DFT results

Task: estimate the r2SCAN and r2SCAN+rVV10 result for TlNdSe2 (space group R-3m).
Answer: wavenumber of the highest-lying longitudinal polar phonon 195 cm-1

Q: What does r2SCAN give for TiSnF$_{6}$ (space group #225)?
A: The nearest-neighbour Ti–F distance is 1.88 Å and the nearest-neighbour Sn–F distance is 2.39 Å.

Q: What does r2SCAN+rVV10 give for CsSmSiS$_{4}$ (space group #19) (at 600 K)?
A: The lattice thermal conductivity κ$_{L}$ is 0.56 W m⁻¹ K⁻¹, the phonon thermal conductivity of the isotopically pure crystal is 0.56 W m⁻¹ K⁻¹, the lattice thermal conductivity of a polycrystal with 100 nm grains is 0.51 W m⁻¹ K⁻¹, the lattice thermal diffusivity α$_{L}$ is 0.37 mm²/s, the isochoric heat capacity per unit volume is 1.49 MJ/(m³ K) and the heat-capacity-weighted relative anharmonic linewidth (% of phonon frequency) is 4.5.

Q: What does r2SCAN give for AsPO$_{5}$ (space group #19)?
A: The band center of the strongest IR absorption is 963 cm-1, the intensity of the strongest IR band is 1075 km/mol, the sum of IR intensities is 6335 km/mol and the wavenumber of the highest-lying longitudinal polar phonon is 1181 cm-1.